crystal, space group, system, theory, remark, elastic Debye temperature [K]
Cu2GeSeTe2, Cmc2_1, -, PBEsol, -, 222.6
YLuO3, P2_1/m, -, PBEsol, -, 326.2
Cu2AgFrTeSe, Cm, 1/1 superlattice, PET-MAD-S 1.6+D3(BJ) (machine-learned potential), doubtful: it relaxed to a cell whose proportions differ from the given one's by over 8%, 118.3
Hf2CN4, P-3m1, -, r2SCAN, -, 288.6